## Cu2TiO4 (space group C2/m)
r2SCAN meta-GGA results
ΔEf: -1.67 eV/atom

## Ca7YPd8 (space group Pmm2)
r2SCAN meta-GGA results
phonon-limited resistivity at room temperature along the most conductive direction (r2SCAN, with any spin-orbit correction): 8.11 μΩ-cm

## YPaO4 (space group I41/amd)
HSE06 hybrid DFT results
calculated energy band gap: 4.58 eV

## NOF3 (space group P63mc)
r2SCAN+rVV10 results
net magnetization: 0.00 μB per atom

## NiAs-type manganese selenide (20-23)
r2SCAN meta-GGA results
surface energy σ: 0.57 J/m²

## LiMoO2 (space group F-43m)
Boltzmann equation in r2SCAN results
proportion of κL due to wave-like phonon tunnelling at room temperature (Boltzmann equation, r2SCAN): 3.13 %
max/min LTC anisotropy at room temperature (DFT-r2SCAN + BTE): 1.00
r2SCAN BTE phonon thermal conductivity κph in the direction of poorest heat conduction at room temperature: 12.35 W/(m·K)
average relative linewidth ⟨Γ/ω⟩ at room temperature from the r2SCAN phonon Boltzmann equation: 1.86 %
lattice thermal conductivity (κxx + κyy + κzz)/3 at room temperature (r2SCAN, BTE): 12.35 W/(m·K)

## CaAl2Si2O8 (space group P-3c1)
Boltzmann equation in r2SCAN results
proportion of κL due to wave-like phonon tunnelling at room temperature (Boltzmann equation, r2SCAN): 4.35 %
max/min LTC anisotropy at room temperature (DFT-r2SCAN + BTE): 1.72
r2SCAN BTE phonon thermal conductivity κph in the direction of poorest heat conduction at room temperature: 6.37 W/(m·K)
mode-averaged phonon linewidth normalized by frequency at room temperature with the r2SCAN meta-GGA: 1.0 %
lattice thermal conductivity (κxx + κyy + κzz)/3 at room temperature (r2SCAN, BTE): 9.45 W/(m·K)
measured: CaAl2Si2O8 (anorthite, P-1): thermal conductivity = 1.68 W/(m K) (295 K)

## galena (lead sulfide)
HSEsol, of the electrons alone, at long wavelengths results
birefringence δ: 0.000
refraction index: 3.826
measured: refractive index = 3.9 (at 589 nm)

## AgBi5Te2 (0001) (space group P-3m1)
r2SCAN+rVV10 results
WF: 4.10 eV

## Ti2WReN4 (space group P-6m2)
r2SCAN meta-GGA results
calculated energy band gap: 0.00 eV

## AlGe2P (space group Pmm2)
r2SCAN meta-GGA results
ΔEf: -0.34 eV/atom

## Hg2PoSe (space group Cmmm)
r2SCAN+rVV10 results
ΔEf: -0.07 eV/atom